r2SCAN predicts that sulfohalite (Na6S2O8ClF) has a formation energy of -2.10 eV per atom.

r2SCAN+U gives LuFe2O4 (Cm) a formation energy of -2.40 eV per atom.

HSE06 gives Mg3BeS4 (P-43m) a formation energy of -1.42 eV per atom.

r2SCAN gives Sr2ZnAs2 (Pmmn) a formation energy of -1.15 eV per atom.